DFT results

compound; space group; system; method; a-axis lattice constant [angstrom]; c [angstrom]; D_calc [g/cc]; average nearest-neighbour interatomic distance [angstrom]; shortest Hg–neighbor distance in the first coordination shell [angstrom]; longest Hg–X distance (X = first-shell neighbor) [angstrom]
MgHg3SeTe3; R3m; +1.6% biaxial strain in the (0001) plane; r2SCAN meta-GGA; 4.645; 43.91; 6.605; 2.781; 2.683; 2.858